First-principles data

Q: What does HSE06 hybrid DFT give for a Ti-for-Hf substitution next to a Sr-for-Hf substitution (Ti_Hf–Sr_Hf) in baddeleyite-type hafnium dioxide (charge -1, spin 1/2, about C1 symmetry, nucleus: Ti with 6 O at 1.84 to 2.17 Å, part of the defect, 2.85 Å from the atom with the most spin) (remark: transition-metal guests' couplings missed their lab check; this charge is never the stable one)?
A: The smallest-magnitude principal value of the ⁴⁷Ti hyperfine tensor is 1.89 MHz, the ⁴⁷Ti hyperfine matrix eigenvalue with the second-largest absolute value is 2.28 MHz, the ⁴⁷Ti hyperfine matrix eigenvalue with the largest absolute value is 2.45 MHz and the a_iso^core(⁴⁷Ti) is -0.94 MHz.